| Formula | Space group | System | Functional | Remark | Computed VBM–CBM gap [eV] |
|---|---|---|---|---|---|
| tetragonal cobalt hafnium silicide (Co2HfSi2) | I4/mmm | +1% biaxial strain in the (110) plane | HISS | - | 0.0 |
| Zr6PtAg | Pm-3 | - | HISS | - | 0.0 |
| orthorhombic Sc-Ag-Al-Sn compound ScAgAlSn | Pmmm | on the lattice of ScAgGaSn | HSE06 | - | 0.0 |
| trigonal cobalt indium germanide (Co2InGe2) | P-3m1 | - | vdW-DF-C09 | - | 0.0 |
| tetragonal Ga4PAs2Sb | I-4 | -3% uniaxial strain along [110], other dimensions held | LC-ωPBE | - | 5.4 |
| Al4NP2As | Amm2 | - | v2-sregTM | - | 0.0 |
| hexagonal potassium vanadium chloride (KVCl3) | P63/mmc | - | PBEsol | not the ground state | 0.0 |
| orthorhombic rubidium beryllium oxide (Rb2BeO2) | Ibam | - | r2SCAN | - | 2.8 |